crystal & space group & method & largest longitudinal e [C/m²] & largest longitudinal d [pC/N] & largest shear d [pC/N] & size of hydrostatic d [pC/N] & largest longitudinal g [mV m/N] & largest thickness coupling k2 [%] \\
\hline
TbBS3 & Pna2_1 & r2SCAN & 0.32 & 3.0 & 7.4 & 2.7 & 26.3 & 0.8 \\
Y6MnSi2S14 & P3 & r2SCAN and PBEsol+U & 1.90 & 48.9 & 53.9 & 9.4 & 165 & 18.4 \\
Co3Fe(PO4)4 & Pm & r2SCAN+U and HSE06 & 0.41 & 3.3 & 5.6 & 1.5 & 26.6 & 0.8 \\
Ge3Si13 & P1 & r2SCAN & 0.01 & 0.0 & 0.1 & 0.0 & 0.3 & 0.0 \\